Computed values

orthorhombic Nd3NS3 in Pnma | r²SCAN+rVV10 | E_f -2.25 eV/atom
monoclinic LiTl7Ti8W8O40F8 in Cm, (110) face | r2SCAN (remark: may be polar) | E_surf 0.98 J/m^2
monoclinic Bi2ZnTiO6 in Cm | r²SCAN+rVV10 | average volume per atom 13.5 A^3/atom
B1 BaO | r²SCAN+rVV10 | K_0 79 GPa [measured: bulk modulus = 66.2 GPa (halite, isothermal)]